formula & symmetry & case & theory & result \\
\hline
NiTiAsO6 & P-31c & - & r²SCAN+U shifted to the HSE06 gap & refractive index at 589 nm 1.53 \\
KIr2F11 & I4/mcm & - & DFT (r2SCAN) & quadrupole coupling size (Ir) 32.9 MHz; highest NQR line (Ir) 16.6 MHz \\
Ni$_{2}$IrSn$_{4}$ & C2/m & Mössbauer signal from 193Ir nuclei & DFT (r2SCAN) & quadrupole splitting (Ir) 2.25 mm/s; field gradient Vzz (Ir) 13.6 ×10²¹ V/m²; field gradient's asymmetry (Ir) 0.66 \\
BaSrAg & C2/m & - & DFT (r2SCAN) & net magnetic moment 0.0 μB per atom \\